First-principles data

| formula | symmetry | functional | remark | average altermagnetic splitting ⟨ΔE⟩ from HSE06 [eV] |
|---|---|---|---|---|
| TiRuO4 | I41md | HSE | - | 0.189 |
| iron vanadium oxide (Fe<sub>2</sub>VO<sub>5</sub>) | P4<sub>1</sub>22 | HSE | - | 0.259 |
| CuGeO3 | Pnma | a study of an altermagnet's splitting in HSE06 (with r2SCAN+U's k-mesh correction) | from a coarse k-mesh | 0.013 |
| Fe<sub>2</sub>SiO<sub>4</sub> (iron orthosilicate) | I-42d | a test of r2SCAN's magnetic order (no splitting calculated) | not an altermagnet | 0.000 |
| LiNi<sub>2</sub>O<sub>5</sub>P | Cc | HSE | - | 0.081 |